| Formula | Method | Bader net charge Q_ads [e] | Adsorption-induced work function shift Δφ for a surface area of 0.97 nm² per adsorbate [eV] | Harmonic ν_max of the adsorbate [cm-1] |
|---|---|---|---|---|
| CH2N adsorbate on the Si termination of TiSi(210) (axis convention b < c < a) | rev-vdW-DF2 | -1.43 | -0.06 | 3070 |